Calculated properties

## scandium(III) iodide (ScI3) [R-3], ultrathin sheet, 2-layer slab
LDA results
calculated bandgap energy: 2.10 eV

## Cd3STe2 [P3m1], neutral cadmium vacancy defect (Vac_Cd) (site 4 of 6), supercell of 48 atoms
r²SCAN results
average outward movement of the atoms coordinating the defect site: -0.275 Å
maximum host-atom displacement Δr_max: 0.283 Å